{"compound": "gas-phase reaction SiMe2(OMe)2 → SiMe2(OMe) + OMe", "method": "CCSD(T)//PBE0-D3(BJ)", "remark": "not checked against measurements", "bond dissociation enthalpy at 298 K [kJ/mol]": 510.4}
{"compound": "gas-phase reaction Mo(iPrCp)2H2 → Mo(iPrCp)H2 + iPrCp", "method": "ωB97M(2)//PBE0-D3(BJ)", "remark": "not checked against measurements; far from the other functionals; a ground state's spin is unsure", "bond dissociation enthalpy at 298 K [kJ/mol]": 545.2}
{"compound": "gas-phase reaction Sn(OH)3 → Sn(OH)2 + OH", "method": "ωB97M(2)//PBE0-D3(BJ)", "remark": "not checked against measurements", "bond dissociation enthalpy at 298 K [kJ/mol]": 174.3}
{"compound": "gas-phase reaction SnCl4(OMe2) → SnCl4 + Me2O", "method": "PBE0-D3(BJ)", "remark": "not checked against measurements", "bond dissociation enthalpy at 298 K [kJ/mol]": 31.2, "reaction entropy at 298 K and 1 bar [J/(mol K)]": 145}
{"compound": "gas-phase reaction La(mmp)3 → La(mmp)2 + mmp", "system": "mmp: 1-methoxy-2-methyl-2-propoxo", "method": "r²SCAN-D4//PBE0-D3(BJ)", "remark": "not checked against measurements; the functionals disagree widely", "bond dissociation enthalpy at 298 K [kJ/mol]": 488.9}
{"compound": "gas-phase reaction AlMe → Al + Me", "method": "PBE0-D3(BJ)", "remark": "not checked against measurements", "bond dissociation enthalpy at 298 K [kJ/mol]": 290.9, "reaction entropy at 298 K and 1 bar [J/(mol K)]": 119}
{"compound": "gas-phase reaction GeH2(OMe2) → GeH2 + Me2O", "method": "ωB97M(2)//PBE0-D3(BJ)", "remark": "not checked against measurements", "bond dissociation enthalpy at 298 K [kJ/mol]": 71.8}
{"compound": "the gas-phase reaction MoMe6 → MoMe5 + Me", "method": "PBE0-D3(BJ)", "bond dissociation enthalpy at 298 K [kJ/mol]": 92.6, "reaction entropy at 298 K and 1 bar [J/(mol K)]": 196}
{"compound": "gas-phase reaction TeClI → TeCl + I", "method": "ωB97M-V//PBE0-D3(BJ)", "remark": "spin-orbit coupling is treated only roughly", "bond dissociation enthalpy at 298 K [kJ/mol]": 140.3, "Gibbs energy of reaction at 298 K and 1 bar [kJ/mol]": 109, "Gibbs energy of reaction at 500 K and 1 bar [kJ/mol]": 87, "Gibbs energy of reaction at 700 K and 1 bar [kJ/mol]": 65}
{"compound": "gas-phase reaction SiHBr3 → SiBr3 + H", "method": "ωB97M(2)//PBE0-D3(BJ)", "bond dissociation enthalpy at 298 K [kJ/mol]": 372.3}
{"compound": "gas-phase reaction AlCl2(NH2) → AlCl(NH2) + Cl", "method": "CCSD(T)//PBE0-D3(BJ)", "remark": "not checked against measurements", "bond dissociation enthalpy at 298 K [kJ/mol]": 492.2}
{"compound": "gas-phase reaction GeMe3Et → GeMe3 + Et", "method": "ωB97M(2)//PBE0-D3(BJ)", "bond dissociation enthalpy at 298 K [kJ/mol]": 328.2}
{"compound": "gas-phase reaction PtBr3 → PtBr2 + Br", "method": "ωB97M-V//PBE0-D3(BJ)", "remark": "not checked against measurements; spin-orbit coupling is treated only roughly", "bond dissociation enthalpy at 298 K [kJ/mol]": 134.6, "Gibbs energy of reaction at 298 K and 1 bar [kJ/mol]": 106, "Gibbs energy of reaction at 500 K and 1 bar [kJ/mol]": 85, "Gibbs energy of reaction at 700 K and 1 bar [kJ/mol]": 64}
{"compound": "gas-phase reaction TaCl4(NHEt) → TaCl4 + NHEt", "method": "r²SCAN-D4//PBE0-D3(BJ)", "remark": "not checked against measurements", "bond dissociation enthalpy at 298 K [kJ/mol]": 321.0}
{"compound": "gas-phase reaction LaCp2(OEt) → LaCp2 + OEt", "method": "ωB97M(2)//PBE0-D3(BJ)", "remark": "not checked against measurements", "bond dissociation enthalpy at 298 K [kJ/mol]": 468.8}
{"compound": "gas-phase reaction Cr(acac)3 → Cr(acac)2 + acac", "system": "acac: acetylacetonato", "method": "PBE0-D3(BJ)", "remark": "not checked against measurements", "bond dissociation enthalpy at 298 K [kJ/mol]": 307.4, "reaction entropy at 298 K and 1 bar [J/(mol K)]": 228}